| Crystal | Symmetry | Method | Result |
|---|---|---|---|
| Pd$_3$Pt$_3$ScY$_5$ | Imm2 | HISS | density of states within about 0.4 eV of the Fermi level 0.468 states/eV per atom |
| ClHSTi | R3m | rVV10 | electron effective mass 1.70 m_e |